[RPBE on r2SCAN geometries] TaC (tantalum carbide) (Fm-3m), solute Pt atoms, rich limits set by the pure elements or spontaneous vacancies, ignoring other compounds (remark: the same calculation in r2SCAN missed its lab check): activation energy for C-vacancy-mediated diffusion at equilibrium under Ta-rich conditions, referenced to the most stable site = 3.00 eV, C-rich equilibrium activation enthalpy of diffusion via V_C, with its most stable site as the zero of energy = 3.54 eV
[RPBE on r2SCAN geometries] TiC (titanium carbide) (Fm-3m), solute Cu atoms, rich limits set by the pure elements or spontaneous vacancies, ignoring other compounds (remark: the same calculation in r2SCAN missed its lab check): activation energy for C-vacancy-mediated diffusion at equilibrium under Ti-rich conditions, referenced to the most stable site = 2.38 eV, C-rich equilibrium activation enthalpy of diffusion via V_C, with its most stable site as the zero of energy = 2.88 eV